DFT results

We ran HSE on Cu on Hf's site in monoclinic HfO2 in P21/c (net spin 1 μB at charge 0 and 2 μB at charge -1, in a metastable form at charge 0) (remark: the same atoms are lower as another defect; may be a broken-symmetry spin state; the spin is unsure; the host also self-traps holes; from an extrapolated curve; such barriers missed their lab check, and real ones can be far lower) and found that its classical capture barrier from the configuration-coordinate curves (hole capture at charge -1) is 0.03 eV and its Marcus capture barrier (hole capture at charge -1) is 0.04 eV.